First-principles data

crystal	symmetry	system	theory	remark	result	experiment
Cu2ReCl6	P-3	(10-12) surface	r2SCAN+rVV10	-	surface energy γ 0.21 J m⁻²	-
MnFeO₃	No. 73	-	r2SCAN+U	-	B0 184 GPa	-
BiRuO₄	No. 13	-	HSE06	-	theoretical smallest valence-to-conduction band separation at the same k-point 1.48 eV	-
Ti₃CrC	No. 11	-	r²SCAN	-	cell volume per atom 14.0 Å³/atom	-
CoPt₂IrTe₆	No. 2	-	r2SCAN+rVV10	-	mass density 10.31 g/cc; formation energy with respect to competing phases 138 meV/atom; E_coh per atom 4.23 eV per atom; density of states at the Fermi energy 0.37 per eV per atom	-
FeCo3	Fm-3m	-	r2SCAN+DMFT at 600 K with a fixed double counting, paramagnetic	-	paramagnetic DMFT band gap 0.0 eV; largest DMFT instantaneous on-site magnetic moment (z component) 2.58 Bohr magnetons; largest long-time local moment (z component, paramagnetic DMFT) 2.22 Bohr magnetons	-
Mo₃Ge₂	No. 139	-	r²SCAN	-	formation enthalpy -0.03 eV per atom	-
WNF	No. 143	-	r²SCAN	-	maximum local moment m_max 0.61 Bohr magnetons; net magnetization 0.00 T; magnitude of the spin polarisation of the Fermi-level density of states 32 %	-
Al7C	P-1	-	r²SCAN	-	formation enthalpy 0.01 eV per atom	-
Zn₃Mo₂O₉	No. 11	-	r²SCAN	-	shear modulus 28 GPa; elastic modulus 71 GPa	-
B₂O₂S	No. 8	-	diffusion Monte Carlo on cohesion (with LDA's fixed nodes, against r2SCAN+rVV10)	-	ΔE_coh (DMC − DFT) -0.14 eV per atom	-
Pd₃Au₅	No. 187	-	a learned potential, Reuss's bound at 300 K, on a structure that the potential relaxed and DFT didn't	-	Reuss bulk modulus at 300 K from a machine-learning interatomic potential 175.2 GPa	-
Mn3Al4Si2	C2	-	r²SCAN	-	formation enthalpy -0.21 eV per atom	-
Cr₁₂O₁₇	No. 5	-	r2SCAN+U	-	formation energy with respect to competing phases 59 meV/atom	-
Sb₂O₅	No. 15	-	r2SCAN+rVV10	-	formation enthalpy -1.49 eV per atom	formation enthalpy = -232 kcal/mol (298 K)
NbCu₄	No. 12	-	r²SCAN	-	cell volume per atom 12.9 Å³/atom	-
CoPd₆AuSe₄S₄	No. 81	-	PBEsol	-	shear modulus 24 GPa; elastic modulus 69 GPa	-
Ti₂Si₅	No. 51	-	r²SCAN	-	magnetization M 0.00 μB/atom	-
Zr2VBi	I4/mcm	double counting: fixed, bands: pbesol, kelvin: 600	PBEsol+DMFT at 600 K with a fixed double counting	-	percentage of magnetic-ion-derived states at the poorer edge of the DMFT gap Eg, reported as 0 if Eg is zero or set by a wide band 0.00 %	-
SbO₂F	No. 15	-	r²SCAN	-	theoretical band gap 2.25 eV	-
HgNiO₃	No. 167	-	r²SCAN	-	mass density 9.83 g/cc; formation energy with respect to competing phases 225 meV/atom; E_coh per atom 3.20 eV per atom; density of states at the Fermi energy 0.22 per eV per atom	-
Sn2VO6	Amm2	-	r2SCAN+U+rVV10	the magnetic order is undecided	magnetization M 0.11 μB/atom	-
Nb₄Fe₂Ge	No. 65	-	PBEsol	-	formation enthalpy -0.26 eV per atom	-
U₅Co₃Ni	No. 156	-	r²SCAN	-	cell volume per atom 15.5 Å³/atom	-